First-principles data

Formula  Space group  System  Functional  Remark  Surface formation energy [J m-2]
L10 NiAu  -  (110) slab, 8.3 Å thick  EAM (force field)  -  1.31
Rb₂PdC₂  P3̄m1, no. 164  (112̄0) slab, 10.9 Å thick  GGA-PBE  -  0.28
α-ZnP₂  -  (001) slab, 4.6 Å thick  GGA-PBEsol  -  0.61
cubic InN  -  (110) slab, 5.4 Å thick  revTPSS  doubtful: it includes the strain energy of another functional's geometry  1.40